Simulation summary

- pristine InAs(110), surface As atom (bonded to 3 In, and to Si of the adsorbate; 0.4 Å below the adsorbate-free surface's top heavy atom) beside the adsorbed product of the step SiH3(NiPr2) → SiH3* + NiPr2*, at a coverage of 0.64/nm²: PBEsol ΔSCF on r2SCAN+rVV10 geometries (remark: its lab check passed, but had no case like this; the product may have lower forms) core-level As 3d5/2 binding-energy shift (relative to the substrate's own line) 0.31 eV